The band of the C-C stretch of CH bonded to two C and Ru (the lower in wavenumber of 2 such; one mode per cell) at the reacting site after the step O-H* + RuCp2 → O-Ru(C5H5)* + CpH on (101) surface of α-cristobalite SiO2 with 4.9 Q³ silanols/nm² (computational cell 1.6 nm² in area) was studied in PBEsol (remark: not checked against measurements; the product may have lower forms), where its surface-normal component of the infrared intensity per cell equals 6.6 km/mol.